Computed values

Formula, Space group, Functional, Calculated band gap [eV]
Ba2OPo, P4/nmm, GGA-PBEsol, 1.56
AgCuGa₂, I4̄m2, r2SCAN meta-GGA, 0.00
NRuW, P2/m, HSE06 hybrid DFT, 0.00
Te4As3PI4, P3m1, r²SCAN+rVV10, 1.09